Computed values

## baddeleyite-type HfO₂, Sr substitutional on Hf (SrHf), net spin 1 μB at charge +1 and 0 μB at charge 0, in a metastable form at charge 0
HISS results
remark: such values missed their lab check
relaxation energy (charge +1, from the geometry of charge 0): 1.38 eV
Huang Rhys factor (charge +1, from the geometry of charge 0): 39
effective phonon energy (charge +1, along the +1/0 configuration coordinate): 31 meV
relaxation energy (charge 0, from the geometry of charge +1): 1.52 eV
Huang Rhys factor (charge 0, from the geometry of charge +1): 40
effective phonon energy (charge 0, along the +1/0 configuration coordinate): 34 meV